Computed values

| Crystal | Symmetry | Theory | Remark | ΔE$_{f}$ [eV/atom] |
|---|---|---|---|---|
| Rh$_{3}$Fe | P6$_{3}$/mmc, No. 194 | HSE06 | not the ground state; doubtful: it includes the strain energy of another functional's geometry | -0.24 |